Computed values

Mg3ZnS4 (No. 123) | LAK | formation energy from the elements -1.41 eV/atom
Al2Ga2TeSe2S (Pm) | r2SCAN+D3(BJ) | formation energy from the elements -0.72 eV/atom
Pt10PbGe (P-1) | r2SCAN | formation energy from the elements -0.08 eV/atom
SiGeO4 (Pnc2) | LDA | formation energy from the elements -2.58 eV/atom
Hf2Ti2N3 (No. 44) | r2SCAN+SOC | formation energy from the elements -1.65 eV/atom
Hf4ZrS5Se5 (No. 156) | LDA (remark: doubtful: it includes the strain energy of another functional's geometry) | formation energy from the elements -1.50 eV/atom
CdPbTeO6 (No. 149) | LAK | formation energy from the elements -1.25 eV/atom
Mo2Nb2CN3 (No. 25) | HSE06 (remark: doubtful: it includes the strain energy of another functional's geometry) | formation energy from the elements -0.80 eV/atom
Ba2Cu2ZnO2Se2 (I4/mmm) | HSE06 | formation energy from the elements -1.54 eV/atom
Sn2S3Se (No. 6) | HSE06 (remark: doubtful: it includes the strain energy of another functional's geometry) | formation energy from the elements -0.41 eV/atom
BaPtZn (No. 187) | rSCAN (remark: doubtful: it includes the strain energy of another functional's geometry) | formation energy from the elements -0.69 eV/atom
RhAsS (No. 198) | r2SCAN | formation energy from the elements -0.75 eV/atom
Li2InBS4 (I-4) | HSE06 | formation energy from the elements -0.96 eV/atom
MgHg3Ir2Cu6 (No. 160) | BEEF-vdW | formation energy from the elements 0.13 eV/atom
TaIr5 (Cmmm) | r2SCAN+rVV10+SOC | formation energy from the elements -0.45 eV/atom
MgZnPoTe (No. 9) | SCAN (remark: doubtful: it includes the strain energy of another functional's geometry) | formation energy from the elements -0.55 eV/atom
Cd6Se3TeS2 (P31m) | SG4 | formation energy from the elements -0.50 eV/atom
Ca2Zn3Al (Cm) | PET-OMAD-S (machine-learned potential) | formation energy from the elements -0.30 eV/atom
TiAgIn (No. 194) | r2SCAN | formation energy from the elements -0.06 eV/atom
KRbTe (No. 216) | PBEsol | formation energy from the elements -0.99 eV/atom
Rh3NiAl4 (P4/mmm) | MACE-MPA-0 (machine-learned potential) | formation energy from the elements -0.98 eV/atom
TaWRu4 (No. 65) | PET-OMat-S (machine-learned potential) | formation energy from the elements 0.10 eV/atom
NbW4TiC6 (No. 187) | PET-OMat-S (machine-learned potential) | formation energy from the elements -0.22 eV/atom
YZr3 (No. 123) | r2SCAN | formation energy from the elements 0.10 eV/atom